First-principles data

When Zr2NbSb (Ama2, orthorhombic) is calculated with DFT (r2SCAN), the formation energy is -0.40 eV/atom.
When Ir3RhIn4 (Im-3m, cubic) is calculated with hybrid DFT (HSE06), the formation energy is -0.31 eV/atom.
When NbNiB (P-62m, hexagonal) is calculated with DFT (PBEsol), the formation energy is -0.58 eV/atom.
When YAgSSe (R-3m, rhombohedral) is calculated with DFT (PBEsol), the formation energy is -1.27 eV/atom.
We ran optPBE-vdW on Ba3CoO6 (C2/m, monoclinic) and found that its formation energy is -2.10 eV/atom.
We ran RPA@r2SCAN on ScInGaAl (Pmmm) and found that its formation energy is -0.38 eV/atom.
We ran HSE06+D3(BJ) on Cu2TiSnO6 (Pmm2) (remark: not the ground state) and found that its formation energy is -1.58 eV/atom.
When Ag2ZnPbS4 (I-4) is calculated with DFT (r2SCAN), the formation energy is -0.39 eV/atom.
When In5GaAs2Sb4 (C2) is calculated with r2SCAN+rVV10, the formation energy is -0.23 eV/atom.
We ran DFT (r2SCAN) on Au2CdSiS4 (I-42m) and found that its formation energy is -0.39 eV/atom.
When NiInSn (I4/mmm, tetragonal) is calculated with DFT (PBEsol), the formation energy is -0.15 eV/atom.
When Sr2TiSnO6 (I4/m, tetragonal) is calculated with SOGGA, the formation energy is -2.76 eV/atom.
We ran hybrid DFT (HSE06) on YVO4 (I41/amd, tetragonal) and found that its formation energy is -3.17 eV/atom.
When KHBr2 (R-3m, rhombohedral) is calculated with DFT (r2SCAN), the formation energy is -1.20 eV/atom.
We ran r2SCAN+D3(BJ)-ATM on Na7TaO6 (R3, rhombohedral) and found that its formation energy is -1.99 eV/atom.
We ran BLYP on Zn2HfO4 (Imma, orthorhombic) and found that its formation energy is -2.41 eV/atom.